When m-Hf0.5Zr0.5O2 (space group P21/c) with substitutional Y at 3.12% and Ga at 3.12% of cation sites plus charge-compensating vacancies at 1.56% of O sites (0 GPa, Hf15Zr15YGaO63 quasirandom supercell, single configuration) is calculated with r2SCAN (remark: not checked against measurements), the tr(ε∞)/3 is 4.63.
We ran LDA on m-ZrO2 (space group P21/c) with substitutional Al at 3.12% and Y at 3.12% of cation sites plus charge-compensating vacancies at 1.56% of O sites (0 GPa, Zr30AlYO63 quasirandom supercell, single configuration) (remark: not checked against measurements) and found that its tr(ε∞)/3 is 5.20.
When HfO2 (polar orthorhombic, No. 29) doped with La on 3.12% of cation sites and F on 1.56% of anion sites (0 GPa, Hf31LaO63F quasirandom supercell, single configuration) is calculated with r2SCAN+rVV10 (remark: not checked against measurements), the tr(ε∞)/3 is 4.70.
We ran LDA on t-phase Hf0.5Zr0.5O2 (P42/nmc) with 9.38% Mg (cation-site basis) and 4.69% compensating O vacancies (O-site basis) (0 GPa, Zr15Hf14Mg3O61 quasirandom supercell, single configuration) (remark: not checked against measurements) and found that its tr(ε∞)/3 is 5.15.
We ran PBEsol on tetragonal (P42/nmc) ZrO2 with Sc on 6.25% of the cation sites and F on 3.12% of the anion sites (stress-free, one quasi-random Zr30Sc2O62F2 cell) (remark: not checked against measurements) and found that its tr(ε∞)/3 is 5.47.
We ran r2SCAN+rVV10 on polar orthorhombic (Pca21) ZrO2 with Sc on 12.5% of the cation sites and Ta on 12.5% of the cation sites (stress-free, one quasi-random Zr24Sc4Ta4O64 cell) (remark: not checked against measurements) and found that its tr(ε∞)/3 is 5.11.
When Hf0.5Zr0.5O2 (T phase, P42/nmc symmetry) (Hf16Zr16O64 SQS supercell, one configuration, matched to the polar phase's (001) plane at -3% biaxial strain, own lowest-energy orientation) is calculated with PBEsol (remark: not checked against measurements), the tr(ε∞)/3 is 5.38.
We ran PBEsol on polar orthorhombic HfO2 (space group 29) with cation-site Sr at 6.25% and compensating O vacancies on 3.12% of the O sublattice (0 GPa, Hf30Sr2O62 quasirandom supercell, single configuration) (remark: not checked against measurements) and found that its tr(ε∞)/3 is 5.02.
When polar orthorhombic (Pca21) HfO2 with Yb on 12.5% of the cation sites and compensating vacancies on 3.12% of the O sites (stress-free, one quasi-random Hf28Yb4O62 cell) is calculated with LDA (remark: not checked against measurements), the tr(ε∞)/3 is 5.00.
We ran r2SCAN on t-phase Hf0.5Zr0.5O2 (P42/nmc) with 3.12% Mg (cation-site basis) and 1.56% compensating O vacancies (O-site basis) (Zr16Hf15MgO63 SQS supercell, one configuration, matched to the polar phase's (001) plane at -2% biaxial strain, own lowest-energy orientation) (remark: not checked against measurements; the tetragonal cell is distorted, and is tetragonal only on average) and found that its tr(ε∞)/3 is 4.81.
We ran r2SCAN+rVV10 on monoclinic P21/c HfO2 doped with 3.12% Sn on the cation sites (0 GPa, Hf31SnO64 quasirandom supercell, single configuration) (remark: not checked against measurements) and found that its tr(ε∞)/3 is 4.58.
When t-phase ZrO2 (P42/nmc) with 6.25% Ba (cation-site basis) and 3.12% compensating O vacancies (O-site basis) (Zr30Ba2O62 SQS supercell, one configuration, matched to the polar phase's (111) plane at 0% biaxial strain, own lowest-energy orientation) is calculated with r2SCAN (remark: not checked against measurements; the tetragonal cell is distorted, and is tetragonal only on average), the tr(ε∞)/3 is 4.99.
When t-phase ZrO2 (P42/nmc) with 3.12% Sr (cation-site basis) and 1.56% compensating O vacancies (O-site basis) (Zr31SrO63 SQS supercell, one configuration, matched to the polar phase's (111) plane at -3% biaxial strain, own lowest-energy orientation) is calculated with LDA (remark: not checked against measurements; the tetragonal cell is distorted, and is tetragonal only on average), the tr(ε∞)/3 is 5.34.
We ran HSE06 on monoclinic Hf0.5Zr0.5O2, space group P21/c, with La on 12.5% and Ta on 12.5% of cation sites (0 GPa, Hf12Zr12La4Ta4O64 quasirandom supercell, single configuration) (remark: not checked against measurements) and found that its tr(ε∞)/3 is 4.43.
When the tetragonal polymorph of HfO2 (P42/nmc) with 6.25% of its cation sites taken by Al and 6.25% by Nb (Hf28Al2Nb2O64 SQS supercell, one configuration, matched to the polar phase's (001) plane at -2% biaxial strain, own lowest-energy orientation) is calculated with r2SCAN (remark: not checked against measurements; the tetragonal cell is distorted, and is tetragonal only on average), the tr(ε∞)/3 is 4.67.
When O-deficient, Gd-doped monoclinic ZrO2 (P21/c), 12.5% of cation sites holding Gd and 3.12% of O sites empty for charge neutrality (0 GPa, Zr28Gd4O62 quasirandom supercell, single configuration) is calculated with r2SCAN+rVV10 (remark: not checked against measurements), the tr(ε∞)/3 is 4.74.
We ran LDA on monoclinic Hf0.5Zr0.5O2, space group P21/c, with Y on 3.12% and Ta on 3.12% of cation sites (0 GPa, Hf15Zr15YTaO64 quasirandom supercell, single configuration) (remark: not checked against measurements) and found that its tr(ε∞)/3 is 5.15.
When monoclinic HfO2, space group P21/c, with Ba on 3.12% and Nb on 6.25% of cation sites (0 GPa, Hf29Nb2BaO64 quasirandom supercell, single configuration) is calculated with r2SCAN (remark: not checked against measurements), the tr(ε∞)/3 is 4.68.
When t-phase Hf0.5Zr0.5O2 (P42/nmc) with 6.25% Lu (cation-site basis) and 1.56% compensating O vacancies (O-site basis) (Hf15Zr15Lu2O63 SQS supercell, one configuration, matched to the polar phase's (001) plane at -2% biaxial strain, own lowest-energy orientation) is calculated with LDA (remark: not checked against measurements), the tr(ε∞)/3 is 5.36.
We ran r2SCAN on Ce-doped t-HfO2 (P42/nmc, 18.8% Ce on cation sites) (0 GPa, Hf26Ce6O64 quasirandom supercell, single configuration) (remark: not checked against measurements; the tetragonal cell is distorted, and is tetragonal only on average) and found that its tr(ε∞)/3 is 5.20.
We ran PBEsol on tetragonal (P42/nmc) Hf0.5Zr0.5O2 with La on 6.25% of the cation sites and compensating vacancies on 1.56% of the O sites (clamped to the polar phase's (111) plane at +1% biaxial strain, in its own lowest orientation, one quasi-random Hf15Zr15La2O63 cell) (remark: not checked against measurements; the tetragonal cell is distorted, and is tetragonal only on average) and found that its tr(ε∞)/3 is 5.27.
When tetragonal (P42/nmc) ZrO2 with Ga on 12.5% of the cation sites and compensating vacancies on 3.12% of the O sites (clamped to the polar phase's (001) plane at -2% biaxial strain, in its own lowest orientation, one quasi-random Zr28Ga4O62 cell) is calculated with r2SCAN (remark: not checked against measurements; the tetragonal cell is distorted, and is tetragonal only on average), the tr(ε∞)/3 is 4.94.
We ran r2SCAN+rVV10 on Ce-doped t-Hf0.5Zr0.5O2 (P42/nmc, 25% Ce on cation sites) (0 GPa, Hf12Zr12Ce8O64 quasirandom supercell, single configuration) (remark: not checked against measurements; the tetragonal cell is distorted, and is tetragonal only on average) and found that its tr(ε∞)/3 is 5.46.
We ran r2SCAN on O-deficient, Ca-doped monoclinic Hf0.5Zr0.5O2 (P21/c), 6.25% of cation sites holding Ca and 3.12% of O sites empty for charge neutrality (0 GPa, Hf15Zr15Ca2O62 quasirandom supercell, single configuration) (remark: not checked against measurements) and found that its tr(ε∞)/3 is 4.57.
When monoclinic ZrO2, space group P21/c, with Sc on 3.12% and V on 3.12% of cation sites (0 GPa, Zr30ScVO64 quasirandom supercell, single configuration) is calculated with HSE06 (remark: not checked against measurements), the tr(ε∞)/3 is 4.56.
We ran PBEsol on tetragonal (P42/nmc) ZrO2 with Sr on 6.25% of the cation sites and compensating vacancies on 3.12% of the O sites, with the dopants filling adjacent cation planes in turn, normal to the polar phase's c axis (stress-free, Zr30Sr2O62 cell) (remark: not checked against measurements; the tetragonal cell is distorted, and is tetragonal only on average) and found that its tr(ε∞)/3 is 5.40.
When Si:ZrO2, tetragonal P42/nmc, 6.25% cation-site substitution, dopants ordered into adjacent cation planes in turn perpendicular to the polar-phase c axis (variable-cell relaxation to zero stress, Zr30Si2O64 supercell) is calculated with r2SCAN (remark: not checked against measurements), the tr(ε∞)/3 is 4.96.
When tetragonal (P42/nmc) HfO2 with La on 9.38% of the cation sites and P on 9.38% of the cation sites (stress-free, one quasi-random Hf26La3P3O64 cell) is calculated with r2SCAN+rVV10 (remark: not checked against measurements; the tetragonal cell is distorted, and is tetragonal only on average), the tr(ε∞)/3 is 4.50.
We ran r2SCAN on t-phase Hf0.75Zr0.25O2 (P42/nmc) with 6.25% La (cation-site basis) and 1.56% compensating O vacancies (O-site basis) (0 GPa, Hf23Zr7La2O63 quasirandom supercell, single configuration) (remark: not checked against measurements; the tetragonal cell is distorted, and is tetragonal only on average; the cell is held, and may deform if free) and found that its tr(ε∞)/3 is 4.77.
We ran PBEsol on t-phase Hf0.5Zr0.5O2 (P42/nmc) with 6.25% Al (cation-site basis) and 1.56% compensating O vacancies (O-site basis) (Hf15Zr15Al2O63 SQS supercell, one configuration, matched to the polar phase's (111) plane at 0% biaxial strain, own lowest-energy orientation) (remark: not checked against measurements; the tetragonal cell is distorted, and is tetragonal only on average) and found that its tr(ε∞)/3 is 5.21.
When Ce-doped t-Hf0.5Zr0.5O2 (P42/nmc, 6.25% Ce on cation sites) (Hf15Zr15Ce2O64 SQS supercell, one configuration, matched to the polar phase's (111) plane at +1% biaxial strain, own lowest-energy orientation) is calculated with PBEsol (remark: not checked against measurements), the tr(ε∞)/3 is 5.53.
When monoclinic (P21/c) ZrO2 with Y on 6.25% of the cation sites, Si on 3.12% of the cation sites and compensating vacancies on 1.56% of the O sites (stress-free, one quasi-random Zr29Y2SiO63 cell) is calculated with PBEsol (remark: not checked against measurements), the tr(ε∞)/3 is 5.12.